{"compound": "amorphous WO3 with 4.1 OH per nm² (a model of tungsten's native oxide)", "system": "reaction MoOF4 → MoOF3* + F*, 1.46 nm² cell", "method": "HSE06-D3(BJ)//r2SCAN+rVV10", "remark": "not checked against measurements; one patch of a glass that a learned potential made; other bonds change too", "reaction energy before product desorption, relative to the separated reactants [eV]": -0.66}
{"compound": "gaseous Pt(PF3)3", "method": "ωB97X-D3(BJ)", "electric dipole magnitude [D]": 0.01}
{"compound": "adsorbed CH3 on a molybdenum (110) surface already covered with 1.7 ethylbenzene molecules per square nanometer", "system": "1.75 nm² cell, PhEt: ethylbenzene", "method": "rev-vdW-DF2", "remark": "this method missed its lab check on clean surfaces; the search may have missed a lower arrangement of the layer; the clean surface's cell may differ in width", "change in E_ads with respect to the pristine surface (positive = less strongly bound) [eV]": 0.07}
{"compound": "substitutional W_Hf defect at the (010) 180° domain wall of Pca2_1 Hf0.5Zr0.5O2", "system": "with the tetragonal pattern kept and the polar layers in register, cations ordered in planes that alternate along c, charge +2, defect at (0, 0, 0) of the non-polar parent's cell, one defect per 53 Å² of wall", "method": "PBEsol on r2SCAN+rVV10 geometries", "remark": "not checked against measurements; uncorrected for its images' field, which can attract the wall", "abs(ΔE) between the two domains [eV]": 0.000}
{"compound": "Cu", "space_group": "Fm-3m, no. 225", "system": "unsupported (100) film with a thickness of 0.72 nm, made, 4 atomic layers, 300 K, current along [001]", "method": "DFT-r2SCAN", "remark": "not checked against measurements", "width-normalised Sharvin conductance GSh/W [G₀/nm]": 10.4, "area-normalized ballistic conductance [×10¹⁵ S/m²]": 1.12, "area-normalized ballistic conductance relative to bulk": 1.01, "relative conductivity σ/σ_bulk (constant-τ approximation, same τ for both)": 0.932}
{"compound": "gas-phase dissociation AlMe(OEt) → AlMe + OEt", "method": "r2SCAN-D4//ωB97X-D3(BJ)", "remark": "not checked against measurements; a structure keeps a stray imaginary mode", "BDE at 0 K [eV]": 3.45}
{"compound": "amorphous In-Ga-Zn oxide (In:Ga:Zn = 1:1:2)", "system": "Ga atom (bonded to 4 O; 2.39 Å from the defect) at interstitial H (charge -1; as a hydroxyl; nearest metals Ga at 2.4 Å, In at 2.6 Å, Zn at 2.9 Å, Ga at 3.1 Å and Ga at 3.3 Å)", "method": "LAK on r2SCAN geometries", "remark": "such values missed their lab check; a learned potential made the glass; metals trap two of the electrons, and in HSE06 such forms are almost never as stable as charge +1; includes a lasting rearrangement of the glass; the sign means little, as η is near 1", "C_Q(⁷¹Ga) [MHz]": 19.1}
{"compound": "amorphous SiO2 surface at a coverage of 4.1 OH per nm²", "system": "surface O atom (bonded to H and Si, and to Hf of the adsorbate; donating an H bond to O; 0.9 Å below the adsorbate-free surface's top heavy atom) beside reacted Hf(NEtMe)4 (turned into C12H33HfN4 (with H from the slab, on O)), coverage 0.69 per nm²", "method": "r2SCAN ΔSCF on r2SCAN+rVV10 geometries", "remark": "its lab check passed, but had no case like this; one small patch, and a learned potential made the glass; the surface is metastable, as it has a lower form; other products may be lower", "O 1s XPS binding energy referred to the vacuum level of the surface before adsorption and calibrated to a single measured peak [eV]": 537.97, "XPS chemical shift of O 1s from the substrate component [eV]": -0.23, "initial-state contribution to the O 1s core-level shift relative to the substrate peak [eV]": -0.19, "O 1s final-state shift vs. the substrate line [eV]": -0.04}
{"compound": "hydroxylated monoclinic HfO2(001), with 7.6 bridging OH per nm²", "system": "loss peak (mostly the bend of OH bonded to two Hf) in the infrared difference spectrum (after less before, reacting groups only, field normal to the surface, 20 cm-1 line width) of the step O-H* + SiMe3(NMe2) → O-SiMe3* + HNMe2, 1.1 nm² cell", "method": "r2SCAN+rVV10", "remark": "such values missed their lab check in r2SCAN+rVV10; the product may have lower forms", "harmonic wavenumber [cm⁻¹]": 1108}
{"compound": "ReO2⁻ formation by electron attachment to gas-phase ReO2H with loss of a neutral hydrogen atom", "method": "r2SCAN-D4//ωB97X-D3(BJ)", "remark": "not checked against measurements; a ground state's spin is unsure", "0 K thermochemical limit for the reaction [eV]": 1.01}
{"compound": "gas-phase reaction [Ir(CO)4]2 → 2 Ir(CO)4", "method": "a collision-limit estimate on r2SCAN-D4//PBE0-D3(BJ)", "remark": "not checked against measurements; the dimer is a loose pair", "common logarithm of an upper bound on the high-pressure-limit rate constant in s⁻¹ at 200 °C": 0.8, "common logarithm of an upper bound on the high-pressure-limit rate constant in s⁻¹ at 300 °C": 4.2, "common logarithm of an upper bound on the high-pressure-limit rate constant in s⁻¹ at 400 °C": 6.5}
{"compound": "interfacial S in the Cu(111)/Ta-TaN(0001) coincidence interface (Ta-terminated TaN, WC structure type)", "system": "one solute atom per 0.66 nm², matched at 4:3 surface cells, rotated by 30°, TaN strained by -0.6% and -0.6%", "method": "RPBE", "remark": "the same calculation in r2SCAN missed its lab check; an idealized interface, with no sites tried inside the TaN; the conductor would break within itself first", "solute-induced change in the work of separation per solute atom in the Rice-Wang model, solute on the TaN side after fracture (negative = embrittling) [eV]": -3.45}
{"compound": "aqueous cleavage of the Si-O bond of Si(CH3)3-OSiH3 (a cluster model of a low-k organosilicate) by HF with acetic acid", "system": "3 further explicit waters, etchant at 1 mol/L, its parts already together, direct path with no adduct", "method": "ωB97M-V/C-PCM//B3LYP-D4", "remark": "this method missed its lab check", "Gibbs free energy barrier at 25 °C (largest rise from the reactants or any preceding minimum) [kJ mol⁻¹]": 108.7, "log10 of the Eyring rate constant per bond (s⁻¹) at 25 °C and 1 M preassociated etchant": -6.2}
{"compound": "ZnInGaO4", "space_group": "R3m", "system": "Cr on Zn's site", "method": "DFT-r2SCAN", "nearest-neighbour Cr–O distance, charge state +1 [Å]": 1.92, "displacement of Cr from the lattice site in charge state +1 [Å]": 0.18}
{"compound": "gaseous IrO2Cl⁻", "system": "doublet, anion of: chlorodioxoiridium", "method": "ωB97X-D3(BJ)", "q_Hirshfeld(Ir) [e]": 0.17, "Hirshfeld charge q(O) per atom [e]": -0.42, "q_Hirshfeld(Cl) [e]": -0.33, "Hirshfeld spin population ρ_spin(Ir)": 0.56, "unpaired spin population on each oxygen from Hirshfeld analysis": 0.23, "Hirshfeld spin population ρ_spin(Cl)": -0.01}
{"compound": "H⁺-consuming complexation of aqueous [Hf(OH)4(H2O)2] by H2PO2⁻ yielding [Hf(H2PO2)(OH)3(H2O)2] and H2O", "system": "ligand, in any protonation state: hypophosphite", "method": "PBE0-D3(BJ)/SMD//B3LYP-D4 with no outer waters and a literature proton hydration energy", "remark": "not checked against measurements, and ωB97M-V/SMD's mean absolute error on binding constants is 8.1 log units", "log_10 K (25 °C)": 14.3}
{"compound": "clean (-111) surface of monoclinic ZrO2", "system": "ordered monolayer of the amine C4H11N (R-NH2 → RNH2*, R = butyl)", "method": "optB88-vdW on rev-vdW-DF2 geometries", "remark": "this kind of calculation missed its lab check", "packing density with the lower energy per molecule (2.25 vs. 4.51) [molecules/nm²]": 2.25}
{"compound": "gaseous WF4(NH2)⁻", "system": "triplet, anion of: amidotetrafluorotungsten", "method": "ωB97X-D3(BJ)", "vibrational zero-point energy [eV]": 0.901, "lowest normal-mode frequency (harmonic) [cm⁻¹]": 126, "maximum harmonic vibrational wavenumber [cm⁻¹]": 3662}
{"compound": "gas-phase dissociative electron attachment e⁻ + ZnCl(OtBu) → ZnCl + OtBu⁻", "method": "PBE0-D3(BJ)//ωB97X-D3(BJ)", "remark": "not checked against measurements", "0 K thermochemical limit for the reaction [eV]": 1.78}
{"compound": "Al3Sc", "system": "close-packed B-type step (triangular microfacet) on the (111) surface, L12 structure, unreconstructed, one layer high, from the vicinal (221) surface with terraces 8.3 Å wide, second lowest-energy edge termination in PBEsol at midway chemical potentials, whose least coordinated atom is Al with 7 neighbours, with 0.33 fewer Sc atoms per period than the crystal and its terraces would have, mean over the Al atoms with 9 neighbours within 3.46 Å", "method": "DFT-PBEsol", "displacement u⊥ from the bulk lattice site (normal to the vicinal plane, positive outwards) [Å]": 0.18, "average change from bulk in the lengths of bonds to neighboring atoms [%]": 1.0}
{"compound": "4H-SiC (P63mc) with Sb on 2.78% of the Si sites (1.3×10²¹ cm⁻³)", "system": "periodic array of neutral dopants, site beside 4 C (quasi-cubic), at the undoped r2SCAN lattice, site symmetry 3m, no spin-orbit coupling", "method": "TASK on r2SCAN geometries", "remark": "not checked against measurements; another form is close in energy, and other methods may prefer it", "rms electron–impurity matrix element times supercell volume at momentum transfer 0.79 Å⁻¹, 0.40 eV from the band edge [eV Å³]": 12}
{"compound": "the gas-phase dissociative ionization e⁻ + In(allyl)Me2 → In(allyl)Me + CH3⁺ + 2 e⁻", "method": "CCSD(T)//ωB97X-D3(BJ)", "remark": "not checked against measurements", "0 K thermochemical limit for the reaction [eV]": 12.47}
{"compound": "Cu2O(100) with 5.6 bridging OH per nm² (a model of copper's native oxide)", "system": "tricarbonyl(trimethylenemethane)ruthenium adsorbed on a full inhibitor layer of 3-hexyne (bound by hexyne + H* → C6H11*; 2.8 per nm²), 1.43 nm² cell, gas at 10 Pa", "method": "transition-state theory on HSE06-D3(BJ)//r2SCAN+rVV10", "remark": "not checked against measurements; with estimated vibrations", "log₁₀ of the equilibrium fractional surface coverage of the undissociated molecule at 250 °C, reactions excluded": -9.7}
{"compound": "polar orthorhombic (Pca21) ZrO2 with La on 6.25% of the cation sites and Ta on 6.25% of the cation sites", "system": "stress-free, one quasi-random Zr28La2Ta2O64 cell, uniform polarization reversal with the polar and spacer layers swapping roles", "method": "DFT-r2SCAN", "remark": "the same calculation in r2SCAN+rVV10 missed its lab check; real films switch at far lower fields", "intrinsic coercive field from the maximum slope of the switching path, forward [MV/cm]": 6.9, "intrinsic coercive field for backward switching, from the steepest slope of the energy path [MV/cm]": 8.3}